Computed values

Q: What does r²SCAN give for Gd on Al's site in GaAl7N8 (Cm) (an ordered alloy, on the 2a site with 4 N neighbours at a mean 1.90 Å)?
A: The r<sub>min</sub>(Gd–N), charge state q = +1 is 2.17 Å, the magnitude of the Gd displacement from its lattice site for defect charge +1 is 0.17 Å, the r<sub>min</sub>(Gd–N), charge state q = 0 is 2.19 Å and the magnitude of the Gd displacement from its lattice site for defect charge 0 is 0.05 Å.